DFT results

1. rhombohedral Bi2 Pb1 Po2 S2 (R-3m, No. 166): r²SCAN+rVV10 wavenumber of the softest optical phonon 25 cm-1, maximum zone-center phonon frequency with LO-TO splitting 229 cm-1
2. double perovskite Cs2AgInBr6 (Fm-3m): r²SCAN+rVV10 wavenumber of the softest optical phonon 17 cm-1, maximum zone-center phonon frequency with LO-TO splitting 203 cm-1, frequency of Ag vibrating in phase with its periodic images 83 cm-1
3. orthorhombic Ge5 La2 Pt3 (Ibam, No. 72): r2SCAN wavenumber of the softest optical phonon 30 cm-1, highest Γ-point phonon frequency without LO–TO splitting 237 cm-1, frequency of La vibrating in phase with its periodic images 109 cm-1
4. monoclinic B1 Hg1 Li1 S3 (Cc, No. 9): r²SCAN+rVV10 wavenumber of the softest optical phonon 23 cm-1, maximum zone-center phonon frequency with LO-TO splitting 901 cm-1, total hyperbolic bandwidth 200 cm-1
5. monoclinic Rb1 Sb2 Te4 Tl1 (C2, No. 5): r²SCAN+rVV10 wavenumber of the softest optical phonon 11 cm-1, maximum zone-center phonon frequency with LO-TO splitting 170 cm-1
6. NaSnP (P63mc): r²SCAN+rVV10 wavenumber of the softest optical phonon 40 cm-1, maximum zone-center phonon frequency with LO-TO splitting 326 cm-1, frequency of Na vibrating in phase with its periodic images 135 cm-1
7. RbBa2LuS4 (Cmmm): r²SCAN+rVV10 wavenumber of the softest optical phonon 60 cm-1, highest phonon frequency 282 cm-1
8. tetragonal Ba2 F6 Mg1 (I4/mmm, No. 139): r²SCAN+rVV10 wavenumber of the softest optical phonon 84 cm-1, maximum zone-center phonon frequency with LO-TO splitting 601 cm-1, total hyperbolic bandwidth 261 cm-1
9. orthorhombic Be1 Li2 Se2 (Ibam, No. 72): r²SCAN+rVV10 wavenumber of the softest optical phonon 92 cm-1, maximum zone-center phonon frequency with LO-TO splitting 516 cm-1, total hyperbolic bandwidth 200 cm-1
10. TlBiS2 (R-3m): r²SCAN+rVV10 wavenumber of the softest optical phonon 42 cm-1, maximum zone-center phonon frequency with LO-TO splitting 246 cm-1, frequency of Tl vibrating in phase with its periodic images 45 cm-1
11. tetragonal B1 F4 Li1 (I41/amd, No. 141): r²SCAN+rVV10 wavenumber of the softest optical phonon 64 cm-1, maximum zone-center phonon frequency with LO-TO splitting 1218 cm-1, frequency of Li vibrating in phase with its periodic images 253 cm-1
12. ZrCl4 (P21/c): r²SCAN+D4 wavenumber of the softest optical phonon 26 cm-1, maximum zone-center phonon frequency with LO-TO splitting 435 cm-1, total hyperbolic bandwidth 252 cm-1, lowest IR-active phonon frequency 26 cm-1
13. TlInS2-III (P63/mmc, No. 194): r²SCAN+rVV10 wavenumber of the softest optical phonon 35 cm-1, maximum zone-center phonon frequency with LO-TO splitting 294 cm-1
14. RbBi2Br7 (P-1): r²SCAN+rVV10 wavenumber of the softest optical phonon 22 cm-1, highest phonon frequency 206 cm-1
15. monoclinic Cl6 K1 V1 (C2/c, No. 15): r²SCAN+rVV10 wavenumber of the softest optical phonon 35 cm-1, maximum zone-center phonon frequency with LO-TO splitting 389 cm-1, frequency of K vibrating in phase with its periodic images 83 cm-1
16. beta-SnS (Cmcm): r²SCAN+rVV10 wavenumber of the softest optical phonon -94 cm-1, maximum zone-center phonon frequency with LO-TO splitting 295 cm-1
17. rhombohedral Ag1 Rb1 Sb2 Te4 (R-3m, No. 166): r²SCAN+rVV10 wavenumber of the softest optical phonon 27 cm-1, maximum zone-center phonon frequency with LO-TO splitting 163 cm-1
18. cubic Ag1 Br4 K3 (Pm-3m, No. 221): r²SCAN+rVV10 wavenumber of the softest optical phonon -59 cm-1, maximum zone-center phonon frequency with LO-TO splitting 184 cm-1
19. orthorhombic B1 N1 (Amm2, No. 38): r²SCAN+D4 wavenumber of the softest optical phonon 314 cm-1, maximum zone-center phonon frequency with LO-TO splitting 1601 cm-1, total hyperbolic bandwidth 452 cm-1
20. SnICl (Pnma): r²SCAN+rVV10 wavenumber of the softest optical phonon -25 cm-1, maximum zone-center phonon frequency with LO-TO splitting 216 cm-1
21. AgScS2 (R-3m): r²SCAN+rVV10 wavenumber of the softest optical phonon 50 cm-1, maximum zone-center phonon frequency with LO-TO splitting 363 cm-1, frequency of Ag vibrating in phase with its periodic images 55 cm-1
22. orthorhombic C1 O4 Zr1 (Amm2, No. 38): r²SCAN+rVV10 wavenumber of the softest optical phonon 205 cm-1, maximum zone-center phonon frequency with LO-TO splitting 1648 cm-1, total hyperbolic bandwidth 613 cm-1
23. cubic Cl2 In1 Tl1 (Fm-3m, No. 225): r²SCAN+rVV10 wavenumber of the softest optical phonon 25 cm-1, maximum zone-center phonon frequency with LO-TO splitting 169 cm-1
24. tetragonal Lu1 Mg2 Zn4 (I4/mmm, No. 139): r2SCAN wavenumber of the softest optical phonon 46 cm-1, highest Γ-point phonon frequency without LO–TO splitting 399 cm-1, vibrational frequency of Lu with all other atoms fixed 78 cm-1
25. monoclinic C2 O7 Ti2 (C2/m, No. 12): r²SCAN+D4 wavenumber of the softest optical phonon -70 cm-1, maximum zone-center phonon frequency with LO-TO splitting 1780 cm-1
26. rhombohedral K1 Sb1 Sn2 Te4 (R-3m, No. 166): r²SCAN+rVV10 wavenumber of the softest optical phonon 39 cm-1, maximum zone-center phonon frequency with LO-TO splitting 163 cm-1
27. trigonal H6 Na2 O6 Zr1 (P-3, No. 147): r²SCAN+rVV10 wavenumber of the softest optical phonon 117 cm-1, maximum zone-center phonon frequency with LO-TO splitting 3712 cm-1, frequency of Na vibrating in phase with its periodic images 219 cm-1
28. tetragonal ordered K0.5Na0.5AlSe2 (I422, No. 97): r²SCAN+rVV10 wavenumber of the softest optical phonon 46 cm-1, maximum zone-center phonon frequency with LO-TO splitting 411 cm-1, frequency of Na vibrating in phase with its periodic images 94 cm-1
29. PbBrCl (P4/nmm): r²SCAN+rVV10 wavenumber of the softest optical phonon -2 cm-1, maximum zone-center phonon frequency with LO-TO splitting 233 cm-1
30. orthorhombic B2 Cs1 Nb1 O6 (Pmn21, No. 31): r²SCAN+rVV10 wavenumber of the softest optical phonon 16 cm-1, maximum zone-center phonon frequency with LO-TO splitting 1532 cm-1, total hyperbolic bandwidth 722 cm-1, lowest IR-active phonon frequency 43 cm-1
31. monoclinic C4 In2 O6 (C2/m, No. 12): r²SCAN+rVV10 wavenumber of the softest optical phonon 45 cm-1, maximum zone-center phonon frequency with LO-TO splitting 1836 cm-1, total hyperbolic bandwidth 517 cm-1, lowest IR-active phonon frequency 59 cm-1
32. NaBe4AlP4 (I-4m2): r²SCAN+rVV10 wavenumber of the softest optical phonon 68 cm-1, maximum zone-center phonon frequency with LO-TO splitting 629 cm-1, frequency of Na vibrating in phase with its periodic images 104 cm-1